DFT results

YTaAg3Ga3 (P-4m2) (+0.5% biaxial strain in the (110) plane) was studied in r2SCAN, where its calculated E_gap equals 0.00 eV. Within HSE06, YBaPI2 (P-6m2) (at 6 GPa) is found to have a calculated E_gap of 1.04 eV. Within r2SCAN, hexagonal zinc monosulfide is found to have a calculated E_gap of 2.81 eV. In experiments on ZnS (P63mc), the band gap is 3.91 eV (2H, 2 K, gap at Gamma). Mg2SiO4 (P-3m1) (-3% biaxial strain in the (10-10) plane) was studied in PBE, where its calculated E_gap equals 5.06 eV. In experiments on unstrained Mg2SiO4 (forsterite, Pnma), the band gap is 7.8 eV. InGaNAs (R3m) (+4.5% shear strain between [0001] and [1-100]) was studied in PBEsol, where its calculated E_gap equals 0.00 eV. Sc2Ge2Te5 (P-3m1) (+0.8% biaxial strain in the (0001) plane) was studied in LDA (VWN), where its calculated E_gap equals 0.69 eV. TaSbO5 (Cmmm) (at 10 GPa) was studied in HSE06@PBE, where its calculated E_gap equals 2.61 eV. NbTiV2Si4 (Pmmm) (-1% biaxial strain in the (010) plane) was studied in PBEsol, where its calculated E_gap equals 0.00 eV. PtPdCo2 (Pmmm) was studied in LDA, where its calculated E_gap equals 0.00 eV. RuNi3Si8 (Cmmm) (+0.5% biaxial strain in the (001) plane) was studied in PBEsol, where its calculated E_gap equals 0.00 eV. Within LDA, MoReS2Se2 (P-6m2) (+0.5% biaxial strain in the (0001) plane) is found to have a calculated E_gap of 0.00 eV. Ga3BAs4 (R3m) (on the lattice of In3BAs4) was studied in PBE+D3, where its calculated E_gap equals 0.00 eV. Within PBEsol, ThAu2Al2 (P4/nmm) (-1.5% biaxial strain in the (110) plane) is found to have a calculated E_gap of 0.00 eV. Within HSE03, an atomically thin sheet of ordered PbS0.5Se0.5 is found to have a calculated E_gap of 1.66 eV. Within PBE+D4, cubic lanthanum aluminium oxide (Pm-3m) (+1% biaxial strain in the (111) plane) is found to have a calculated E_gap of 3.47 eV. In experiments on unstrained LaAlO3 (amorphous), the band gap is 5.6 eV. An atomically thin sheet of CrPSe4 was studied in PBEsol (remark: doubtful: the gap is so narrow that the bands may be crossed or inverted), where its calculated E_gap equals 0.08 eV.